When S on Si's site in FeSi-type RuSi [P213] is calculated with HSE06 (remark: a further charge may be stable; this method missed its lab check), the highest stable charge q is 2 e and the lowest stable net charge is 0.00 e.